DFT results

| compound | system | theory | remark | minimum segregation energy over all sites, referenced to an interstitial site in bulk MoSi2 (negative = attractive) [eV] |
|---|---|---|---|---|
| C11b MoSi2 (112)[1-10] symmetric tilt grain boundary containing interstitial F | one solute atom per 0.82 nm² | RPBE | not checked against measurements | -3.17 |
| interstitial C at the coincidence interface of tetragonal MoSi2(110) with TiN(001) | one solute atom per 1.06 nm², matched at 6:12 surface cells, rotated by 1.7°, TiN strained by 2.7% and -3.8% | RPBE | not checked against measurements; an idealized interface, with no sites tried inside the TiN | -3.20 |
| interstitial F at the coincidence interface of tetragonal MoSi2(110) with Ti(0001) | one solute atom per 0.71 nm², matched at 4:9 surface cells, rotated by 0.1°, Ti strained by 2.8% and 2.5% | r2SCAN | not checked against measurements; an idealized interface, with no sites tried inside the Ti | -6.02 |
| interstitial H at the coincidence interface of tetragonal MoSi2(110) with two sheets of graphene | one solute atom per 0.71 nm², matched at 4:13 surface cells, rotated by 13.9°, graphene strained by 2.1% and 1.8% | RPBE+D4 | not checked against measurements; an idealized interface, with no sites tried inside the graphene | -1.11 |